{"formula": "a Ga dangling bond (backed by three N) near the interface of Al2SiO5 on GaN(0001)", "case": "0.9 Å into the GaN from interface 1, the Ga face, (0001), of GaN against Al2SiO5, total charge 0, reaction: Ga• + HF → Ga-F + H", "xc": "r2SCAN + transition-state theory with a kT/h prefactor", "remark": "one path at one site in one model; not checked against measurements", "log10(k_rev/s⁻¹) with zero-point energy correction at 125 °C": 3.8, "log10(k_rev/s⁻¹) with zero-point energy correction at 400 °C": 7.8}
{"formula": "aqueous oxidation of the Ge-Ge bond of GeH3-GeH3 (a cluster model of germanium) by peracetic acid", "case": "extra explicit H2O: 3, etchant: 1 mol/L, mechanism: one-step oxidation", "xc": "r2SCAN-D4/SMD//B3LYP-D4", "remark": "this method missed its lab check; the change with temperature is unreliable; B3LYP-D4 and ωB97M-V disagree, so the saddle may be misplaced; ωB97M-V's barriers for Ge and SiGe are far above those from measured etch rates", "lg(k/s⁻¹) per bond from Eyring theory at 80 °C and c(etchant) = 1 mol/L": -2.6}
{"formula": "decomposition of adsorbed SiH2OH to adsorbed SiH2 and adsorbed OH on the Ru(10-15) surface", "xc": "r2SCAN+rVV10//rev-vdW-DF2", "remark": "the same calculation in rev-vdW-DF2 missed its lab check; a bond is so stretched that an adsorbate may be little more than its pieces; the barrier may be far too high, as the path may not begin at the reactant's lowest pose", "activation energy (Ea) relative to the adsorbed reactant state [eV]": 1.15}
{"formula": "gas-phase ion-pair formation e⁻ + TMCTS → C4H15O4Si4⁺ (SMILES C[Si]1O[SiH](C)O[SiH](C)O[SiH](C)O1) + H⁻ + e⁻", "case": "parent molecule: 2,4,6,8-tetramethylcyclotetrasiloxane", "xc": "r2SCAN-D4//ωB97X-D3(BJ)", "remark": "not checked against measurements", "0 K thermochemical threshold energy [eV]": 9.04}
{"formula": "amorphous oxide with a metal composition of In:Ga:Zn = 5:1:3", "case": "O atom (bonded to 3 In and 1 Zn at 1.95 to 2.23 Å), melt-quench model no. 2, without defects", "xc": "r2SCAN with semicore states", "remark": "such values missed their lab check; a learned potential made the glass", "C_Q(¹⁷O) [MHz]": 2.02}
{"formula": "β-Si3N4(0001) with NH2 at 6.0 × 10¹⁴ cm⁻² and NH at 6.0 × 10¹⁴ cm⁻²", "case": "reaction N-SiH2I* + NH2 → N-SiH2(NH2)* + I (ligand's substitution by a radical; following N-H* + SiH2I2 → N-SiH2I* + HI; the grafted Si is bonded to one NH of the surface), simulation cell of area 1.50 nm²", "xc": "HSE06-D3(BJ)//r2SCAN+rVV10 with a CCSD(T) cluster correction", "remark": "not checked against measurements; its electronic state is in doubt; no saddle was found", "overall energy barrier including desorption (largest rise from any state to a subsequent one) [eV]": 0.27}
{"formula": "Al3Ir", "sg": "P6_3/mmc, #194", "case": "atomic site-swapping disorder, long-range order parameter S = 0.75, with 1 fully ordered and 0 fully disordered", "xc": "GGA-PBEsol", "remark": "the perfect host distorts too; the lattice partly rebuilt itself on relaxing", "typical Ir–Ir nearest-neighbor distance [Å]": 3.30, "typical nearest-neighbor distance from Ir to Al [Å]": 2.45, "typical Al–Al nearest-neighbor distance [Å]": 2.67}
{"formula": "the gas-phase protolysis Ni(acac)2 + N2H4 → Ni(NH2NH)(acac) + Hacac", "case": "Hacac: acetylacetone (enol), acac: acetylacetonate", "xc": "PW6B95-D3(BJ)//ωB97X-D3(BJ) (ωB97X-V for some structures)", "remark": "the same calculation in ωB97M-V missed its lab check on activation energies; a ground state's spin is unsure; spin-contaminated", "ΔHTS (298 K, singlet, step 2 of 2, vs. separated reactants) [kJ/mol]": 44.9}